Calculated properties

PET-MAD-S 1.6 (machine-learned potential) gives PbMg2S2Se [Cmc2_1] a shear modulus (Hill average) of 10.08 GPa, a Young's modulus (Hill average) of 28.19 GPa, a Poisson's ratio (Hill average) of 0.398, a longitudinal speed of sound in a polycrystal of 3.809 km/s, a transverse speed of sound in a polycrystal of 1.570 km/s and an elastic Debye temperature of 176.4 K. PET-OMat-S (machine-learned potential) gives K3NaCu2As2 [Pm] a shear modulus (Hill average) of 10.56 GPa, a Young's modulus (Hill average) of 27.01 GPa, a highest zone-centre vibration of the computed cell of 268.9 cm⁻¹, an energy of mixing from Na2CuAs and K2CuAs in the Cmcm structure of 14.84 meV/atom, a Poisson's ratio (Hill average) of 0.279 and a longitudinal speed of sound in a polycrystal of 3.272 km/s. SevenNet-l3i5 (machine-learned potential) predicts that LaPbO2Cl [I4mm] has a shear modulus (Hill average) of 12.11 GPa, a Young's modulus (Hill average) of 31.47 GPa, an elastic constant C11 of 81.60 GPa, an elastic constant C12 of 35.48 GPa, an elastic constant C13 of 11.04 GPa and an elastic constant C33 of 20.77 GPa. PET-OMat-S (machine-learned potential) predicts that Ta2VMo3 [P4/mmm] has a shear modulus (Hill average) of 51.32 GPa, a Young's modulus (Hill average) of 142.8 GPa, an elastic constant C11 of 336.9 GPa, an elastic constant C12 of 159.5 GPa, an elastic constant C13 of 159.4 GPa and an elastic constant C33 of 337.5 GPa. PET-OMat-S (machine-learned potential) gives Zr3Ti3Si2P [P-62m] a shear modulus (Hill average) of 82.77 GPa, a Young's modulus (Hill average) of 207.0 GPa, an elastic constant C11 of 243.0 GPa, an elastic constant C12 of 78.06 GPa, an elastic constant C13 of 99.56 GPa and an elastic constant C33 of 203.6 GPa. PBEsol gives ordered Zn0.5Hg0.5Se [P3m1] a shear modulus (Hill average) of 18.50 GPa, a Young's modulus (Hill average) of 49.99 GPa, an elastic constant C11 of 76.95 GPa, an elastic constant C12 of 43.53 GPa, an elastic constant C13 of 39.66 GPa and an elastic constant C33 of 106.2 GPa. PET-MAD-S 1.6 (machine-learned potential) gives ZrV2Ru3 [P4/mmm] a shear modulus (Hill average) of 64.36 GPa, a Young's modulus (Hill average) of 171.1 GPa, an elastic constant C11 of 316.3 GPa, an elastic constant C12 of 91.92 GPa, an elastic constant C13 of 96.72 GPa and an elastic constant C33 of 298.3 GPa. PET-MAD-S 1.6 (machine-learned potential) predicts that TiNbMoP3 [R3] has a shear modulus (Hill average) of 118.3 GPa, a Young's modulus (Hill average) of 286.1 GPa, an elastic constant C11 of 259.4 GPa, an elastic constant C12 of 85.98 GPa, an elastic constant C13 of 109.0 GPa and an elastic constant C33 of 380.6 GPa. HSE06 gives La6MnZnN2 [I4/mmm] (remark: doubtful) a shear modulus (Hill average) of 29.39 GPa, a Young's modulus (Hill average) of 73.40 GPa, a highest zone-centre vibration of the computed cell of 357.7 cm⁻¹, a Poisson's ratio (Hill average) of 0.249, a longitudinal speed of sound in a polycrystal of 3.712 km/s and a transverse speed of sound in a polycrystal of 2.146 km/s. PBEsol predicts that Sr2OBr2 [Ibam] has a shear modulus (Hill average) of 11.76 GPa, a Young's modulus (Hill average) of 31.73 GPa, a highest zone-centre vibration of the computed cell of 469.9 cm⁻¹, a Poisson's ratio (Hill average) of 0.349, a longitudinal speed of sound in a polycrystal of 3.399 km/s and a transverse speed of sound in a polycrystal of 1.637 km/s. MACE-MPA-0 (machine-learned potential) predicts that CaBeAsH [P3m1] has a shear modulus (Hill average) of 49.10 GPa, a Young's modulus (Hill average) of 118.5 GPa, an elastic constant C11 of 168.4 GPa, an elastic constant C12 of 48.35 GPa, an elastic constant C13 of 28.48 GPa and an elastic constant C33 of 92.21 GPa. Stillinger-Weber (force field) predicts that Cd3Zn2S4Se [R3m] has a shear modulus (Hill average) of 36.52 GPa, a Young's modulus (Hill average) of 94.05 GPa, an elastic constant C11 of 128.4 GPa, an elastic constant C12 of 47.44 GPa, an elastic constant C13 of 45.83 GPa and an elastic constant C33 of 129.7 GPa. PBEsol gives Mg3HfZr2Ir3Al3 [Imm2] a shear modulus (Hill average) of 65.32 GPa, a Young's modulus (Hill average) of 171.3 GPa, a highest zone-centre vibration of the computed cell of 366.9 cm⁻¹, an energy of mixing from MgZrIrAl and MgHfIrAl in the F-43m structure of -0.187 meV/atom, a Poisson's ratio (Hill average) of 0.311 and a longitudinal speed of sound in a polycrystal of 5.070 km/s. SevenNet-l3i5 (machine-learned potential) gives NbNi2Si3 [P-4m2] a shear modulus (Hill average) of 36.49 GPa, a Young's modulus (Hill average) of 101.9 GPa, an elastic constant C11 of 223.5 GPa, an elastic constant C12 of 146.1 GPa, an elastic constant C13 of 131.2 GPa and an elastic constant C33 of 204.1 GPa. PBEsol+D3 predicts that Sr4BiTe2Br [I4/mmm] has a shear modulus (Hill average) of 19.97 GPa, a Young's modulus (Hill average) of 50.04 GPa, an elastic constant C11 of 90.51 GPa, an elastic constant C12 of 7.82 GPa and an elastic constant C13 of 8.17 GPa. MACE-MPA-0 (machine-learned potential) predicts that Nb3Mo3IrAl [R3] has a shear modulus (Hill average) of 73.93 GPa, a Young's modulus (Hill average) of 195.6 GPa, an elastic constant C11 of 283.3 GPa, an elastic constant C12 of 138.5 GPa, an elastic constant C13 of 141.1 GPa and an elastic constant C33 of 249.2 GPa. PET-MAD-S 1.6 (machine-learned potential) predicts that SrLaAg2As2 [P-3m1] has a shear modulus (Hill average) of 30.02 GPa, a Young's modulus (Hill average) of 76.83 GPa, an elastic constant C11 of 111.2 GPa, an elastic constant C12 of 48.54 GPa, an elastic constant C13 of 35.89 GPa and an elastic constant C33 of 74.75 GPa. PET-OMat-S (machine-learned potential) gives Ta2Nb2CN [Imm2] a shear modulus (Hill average) of 67.12 GPa, a Young's modulus (Hill average) of 181.9 GPa, a Poisson's ratio (Hill average) of 0.355, a longitudinal speed of sound in a polycrystal of 5.143 km/s, a transverse speed of sound in a polycrystal of 2.436 km/s and an elastic Debye temperature of 338.3 K. PET-OMAD-S (machine-learned potential) gives ZrPbTe [P4/nmm] a shear modulus (Hill average) of 42.66 GPa, a Young's modulus (Hill average) of 109.5 GPa, an elastic constant C11 of 126.4 GPa, an elastic constant C12 of 84.76 GPa, an elastic constant C13 of 43.40 GPa and an elastic constant C33 of 160.3 GPa. PET-OMat-S (machine-learned potential) predicts that LiAg2SbS4 [I-4] has a shear modulus (Hill average) of 12.88 GPa, a Young's modulus (Hill average) of 34.77 GPa, an elastic constant C11 of 50.17 GPa, an elastic constant C12 of 35.83 GPa, an elastic constant C13 of 32.51 GPa and an elastic constant C33 of 46.20 GPa. MACE-MPA-0 (machine-learned potential) gives YBiO2Se [Cmcm] a shear modulus (Hill average) of 20.06 GPa, a Young's modulus (Hill average) of 55.26 GPa, a highest zone-centre vibration of the computed cell of 515.4 cm⁻¹, an energy of mixing from Bi2O2Se and Y2O2Se in the I4/mmm structure of 5.403 meV/atom, a Poisson's ratio (Hill average) of 0.377 and a longitudinal speed of sound in a polycrystal of 3.738 km/s. MACE-MPA-0 (machine-learned potential) gives Sc3Pt2Zn [P4/mmm] a shear modulus (Hill average) of 44.96 GPa, a Young's modulus (Hill average) of 118.2 GPa, an elastic constant C11 of 144.8 GPa, an elastic constant C12 of 92.73 GPa, an elastic constant C13 of 80.89 GPa and an elastic constant C33 of 155.5 GPa. SevenNet-l3i5 (machine-learned potential) gives MgCu2SnSe3Te [Cm] a shear modulus (Hill average) of 17.08 GPa, a Young's modulus (Hill average) of 46.24 GPa, a Poisson's ratio (Hill average) of 0.354, a longitudinal speed of sound in a polycrystal of 3.870 km/s, a transverse speed of sound in a polycrystal of 1.841 km/s and an elastic Debye temperature of 207.8 K. PET-OMAD-S (machine-learned potential) predicts that ordered InP0.6Sb0.4 [R3m] has a shear modulus (Hill average) of 23.22 GPa, a Young's modulus (Hill average) of 60.78 GPa, an elastic constant C11 of 85.75 GPa, an elastic constant C12 of 36.53 GPa, an elastic constant C13 of 33.18 GPa and an elastic constant C33 of 99.43 GPa.